Calculated properties

tetragonal Cs<sub>6</sub>Au<sub>4</sub>BrCl in I4/mmm, #139 by rev-vdW-DF2 -> Hill shear modulus 9.24 GPa, Hill Young's modulus E<sub>H</sub> 22.87 GPa, Γ-point frequency of the computational cell's topmost phonon branch 106.5 cm^-1, polycrystalline Poisson's ratio ν (Hill average) 0.237, longitudinal acoustic velocity (polycrystalline average) 2.106 km/s, polycrystalline shear wave velocity 1.236 km/s